Compound & System & Theory & Remark & Result \\
\hline
Sb-doped ZnTe (F-43m, 5.6×10²⁰ cm⁻³, 3.12% of Te sites substituted) & periodic array of neutral dopants, at the undoped r2SCAN+rVV10 lattice, no spin-orbit coupling & LAK on r²SCAN geometries & not checked against measurements & Fermi level below the valence band edge 0.135 eV; Fermi level below the conduction band edge 2.167 eV \\
Si3Ge (P-4m2) with Be on 6.25% of the Ge sites (7.5×10²⁰ cm⁻³) & ordered alloy, periodic array of neutral dopants, at the undoped r2SCAN lattice, no spin-orbit coupling & TASK on r²SCAN geometries & not checked against measurements & Fermi level below the valence band edge (undoped host with as many holes in jellium) 0.477 eV \\
InAlP2 (P-4m2) with Mg on 6.25% of the In sites (6.8×10²⁰ cm⁻³) & ordered alloy, periodic array of neutral dopants, at the undoped r2SCAN lattice, no spin-orbit coupling & r2SCAN & not checked against measurements & Fermi level below the valence band edge (undoped host with as many holes in jellium) 0.211 eV \\
GaAs (F-43m) with Ca on 6.25% of the Ga sites (1.4×10²¹ cm⁻³) & periodic array of neutral dopants, at the undoped r2SCAN lattice, no spin-orbit coupling & r2SCAN & not checked against measurements & Fermi level below the valence band edge (undoped host with as many holes in rigid bands) 0.348 eV; density of states at the Fermi level (undoped host with as many holes in rigid bands) 6.4e+21 per eV per cm³ \\
Sn-doped InAs (F-43m, 5.6×10²⁰ cm⁻³, 3.12% of As sites substituted) & periodic array of neutral dopants, at the undoped r2SCAN+rVV10 lattice, no spin-orbit coupling & r2SCAN & not checked against measurements & Fermi level below the valence band edge (undoped host with as many holes in rigid bands) 0.182 eV; density of states at the Fermi level (undoped host with as many holes in rigid bands) 4.7e+21 per eV per cm³ \\
GaSb (F-43m) with C on 6.25% of the Sb sites (1.1×10²¹ cm⁻³) & periodic array of neutral dopants, at the undoped r2SCAN+rVV10 lattice, no spin-orbit coupling & LAK on r²SCAN geometries & not checked against measurements & Fermi level below the valence band edge (undoped host with as many holes in jellium) 0.387 eV \\
Zn-doped SiGe (F-43m, 7.3×10²⁰ cm⁻³, 3.12% of Ge sites substituted) & ordered alloy, periodic array of neutral dopants, at the undoped r2SCAN lattice, no spin-orbit coupling & LAK on r²SCAN geometries & not checked against measurements & Fermi level below the valence band edge (undoped host with as many holes in rigid bands) 0.442 eV; density of states at the Fermi level (undoped host with as many holes in rigid bands) 5.6e+21 per eV per cm³ \\
BAs (space group F-43m) doped with Be to 1.1×10²¹ cm⁻³ (3.12% substitution of B) & periodic array of neutral dopants, at the undoped r2SCAN lattice, no spin-orbit coupling & TASK on r²SCAN geometries & not checked against measurements & Fermi level below the valence band edge (undoped host with as many holes in rigid bands) 0.440 eV; density of states at the Fermi level (undoped host with as many holes in rigid bands) 4.2e+21 per eV per cm³ \\
GaSb (space group F-43m) doped with Cd to 1.1×10²¹ cm⁻³ (6.25% substitution of Ga) & periodic array of neutral dopants, at the undoped r2SCAN+rVV10 lattice, no spin-orbit coupling & LAK on r²SCAN geometries & not checked against measurements & Fermi level below the valence band edge (undoped host with as many holes in jellium) 0.387 eV \\
P-4m2 GaAlAs₂ doped with 1.4×10²¹ cm⁻³ C (6.25% of the As sites) & ordered alloy, periodic array of neutral dopants, at the undoped r2SCAN lattice, no spin-orbit coupling & r2SCAN & not checked against measurements & Fermi level below the valence band edge (undoped host with as many holes in rigid bands) 0.287 eV; density of states at the Fermi level (undoped host with as many holes in rigid bands) 7.6e+21 per eV per cm³ \\
SiGe (F-43m) with V on 6.25% of the Si sites (1.5×10²¹ cm⁻³) & ordered alloy, periodic array of neutral dopants, at the undoped r2SCAN lattice, no spin-orbit coupling & LAK on r²SCAN geometries & not checked against measurements & Fermi level below the valence band edge (undoped host with as many holes in jellium) 0.440 eV \\
GaAs (F-43m) with Hg on 1.56% of the Ga sites (3.4×10²⁰ cm⁻³) & periodic array of neutral dopants, at the undoped r2SCAN lattice, no spin-orbit coupling & TASK on r²SCAN geometries & not checked against measurements & Fermi level below the valence band edge (undoped host with as many holes in rigid bands) 0.151 eV; density of states at the Fermi level (undoped host with as many holes in rigid bands) 3.5e+21 per eV per cm³ \\